Within HSE06, as a correction to r2SCAN+rVV10, a (011̄8)-oriented CsNaLu₂Te₄ surface [#166] is found to have an ionization energy I from DFT-HSE06 of 4.65 eV and a hybrid-functional (HSE06) electron affinity at the most stable facet of 2.76 eV.
Within HSE06, as a correction to r2SCAN+rVV10, a (001)-oriented KMgAs surface [#129] is found to have an ionization energy I from DFT-HSE06 of 2.26 eV and a hybrid-functional (HSE06) electron affinity at the most stable facet of -0.03 eV.
Within HSE06, as a correction to r2SCAN+rVV10, a (0001)-oriented CdZnO(OH)F surface [#166] is found to have an ionization energy I from DFT-HSE06 of 9.08 eV and a hybrid-functional (HSE06) electron affinity at the most stable facet of 6.00 eV.
Within HSE06, as a correction to r2SCAN+rVV10, a (201̄)-oriented aluminum monotelluride surface [#12] is found to have an ionization energy I from DFT-HSE06 of 5.10 eV and an electron affinity χ calculated with HSE06 of 3.26 eV.